Computed values

Crystal & Symmetry & Theory & Remark & Result \\
\hline
Ni₂PtSi₄ & R-3m & DFT-r2SCAN & - & C11 266 GPa; C12 174 GPa; C13 88.1 GPa; C33 395 GPa; C44 85.9 GPa; C14 11.4 GPa \\
In8Sn2Bi & C2/m & DFT-r2SCAN & - & unscreened Drude plasma frequency ħω_p 6.19 eV; lowest principal unscreened plasma frequency 5.26 eV; lowest bulk plasmon energy 11.28 eV; localised surface plasmon Q factor (−ε1/ε2) for 633 nm light 1.6; solar absorptivity of the opaque material 15 %; visible light transmittance of a 10 nm film 14 % \\
NaZn2GaSe4 & I-42m & r²SCAN+rVV10 & - & principal EFG component Vzz at the Na site 0.55 ×10²¹ V/m²; EFG asymmetry parameter η at the Na site 0.00; absolute value of the nuclear quadrupole coupling constant of sodium 1.39 MHz; maximum sodium nuclear quadrupole resonance (NQR) frequency 0.695 MHz; principal EFG component Vzz at the Zn site 2.38 ×10²¹ V/m²; EFG asymmetry parameter η at the Zn site 0.00 \\
Co2PtSe6 & C2/m & r²SCAN+rVV10 & - & small-sphere absorption in water over the 400–700 nm range 15 μm²/μm³; small-sphere absorption in water over the 700–1350 nm range 6.8 μm²/μm³ \\
Sr₂Au₃Ga₂ & Cmcm & DFT-r2SCAN & - & ωp 3.60 eV; RMS Fermi velocity 5.57 ×10⁵ m/s; ρ0λ product 23.7 ×10⁻¹⁶ Ω m²; minimum plasma frequency 3.21 eV; maximum plasma energy ħω_p 4.09 eV; product of resistivity and electron mean free path along the most favourable axis 18.6 ×10⁻¹⁶ Ω m² \\
KNa2OsO5 & Immm & DFT-r2SCAN & - & N(EF) with SOC 0.19 per eV per atom; spin-orbit-corrected cohesive energy E_coh 4.31 eV/atom \\
K₂Ag₂HfS₄ & C222 & r²SCAN+rVV10 shifted to the HSE06 gap & - & long-wavelength refractive index 2.17; high-frequency relative permittivity 4.72; n at 589 nm 2.28; long-wavelength Δn 0.037; birefringence at a wavelength of 589 nm 0.038; Abbe number (νd) 15 \\
SrCaCu₄Ge₂ & P-6m2 & DFT-HSE06 & - & computed E_gap 0.0 eV \\
MnPd₃Cu₄ & Immm & DFT-r2SCAN & - & d ln M/d ln V 0.19; inverse volume compressibility 161 GPa \\
TlYGeTe₃ & P2₁/m & r²SCAN+rVV10 & - & average net Bader charge per Tl atom 0.51 e; average net Bader charge per Y atom 1.84 e; average net Bader charge per Ge atom 0.33 e; average net Bader charge per Te atom -0.89 e \\
BiAlO3 & Pnma & DFT-HSE06 & - & computed lowest direct bandgap 3.67 eV; bandgap calculated with spin–orbit coupling (SOC) 2.91 eV; computed min. direct gap (incl. SOC) 3.09 eV \\
Sc₄NbRu₅ & P4/mmm & DFT-r2SCAN & - & L* (CIELAB colour) 75; color coordinate a* 0.00; CIE 1976 b* coordinate 0.00; C*ab 0.00 \\
Cs₂Ag₂HgCl₆ & R-3m & r²SCAN+rVV10 & - & principal EFG component Vzz at the Cl site 12.3 ×10²¹ V/m²; EFG asymmetry parameter η at the Cl site 0.33; absolute value of the nuclear quadrupole coupling constant of chlorine 24.3 MHz; maximum chlorine nuclear quadrupole resonance (NQR) frequency 12.4 MHz \\
Ba₂AsSe₄ & P2₁/m & r²SCAN+rVV10 & - & density of states at the Fermi energy 0.36 per eV per atom \\
KNaTiBr₆ & P312 & r²SCAN+rVV10 & - & effective mass of conduction electrons within the a–b plane 8.7 m_e; electron effective mass along the c axis 7.9 m_e \\
CaLaGa₂ & Amm2 & DFT-r2SCAN & metallic, and in good metals electrons carry most of the heat & bulk modulus divided by modulus of rigidity 1.65; longitudinal sound velocity vL 4.20 km s⁻¹; sound velocity vT (shear mode) 2.43 km s⁻¹; mean sound velocity vm 2.70 km s⁻¹; T_Debye 267 K; minimum phonon thermal conductivity 0.56 W m⁻¹ K⁻¹ \\